Calculated properties

| Compound | System | Theory | Remark | ¹H isotropic hyperfine parameter a [MHz] | ¹H HFCC (smallest-magnitude principal component) [MHz] | A_mid(¹H) (hyperfine principal value of intermediate magnitude) [MHz] | Strongest principal hyperfine coupling to the hydrogen-1 nucleus [MHz] |
|---|---|---|---|---|---|---|---|
| amorphous InGaZnO4 (cooled at 3 K/ps) | H atom (neighbours Zn at 1.74 Å (which has 4 O), In at 2.45 Å (5 O); nearest O at 2.28 and 2.50 Å) with the most spin in its sphere at interstitial H (charge 0; as H on metal; nearest metals Zn at 1.7 Å, In at 2.4 Å, Ga at 2.5 Å, Ga at 2.6 Å and In at 3.0 Å) | HSE06 on r2SCAN geometries | a learned potential made the glass; this form is never the stable one in HSE06 | 1023 | 1021 | 1022 | 1026 |